DFT results

Compound  Symmetry  Case  Method  Remark  Result
PbNb2O6  C2/m  biaxially strained by +1.5% in the (001) plane  hybrid DFT (HSE06)  -  calculated Eg 3.82 eV
Ge4C  R3m  +3% biaxial (0001) strain at constant perpendicular cell length  DFT (r2SCAN)  -  calculated Eg 0.00 eV
PtPd3Ge2Si2  Amm2  -  BLYP  doubtful: it includes the strain energy of another functional's geometry  formation energy from the elements -0.21 eV per atom
Mg2ScAl3O8  R-3m  -  DFT-PBEsol  -  formation energy from the elements -3.13 eV per atom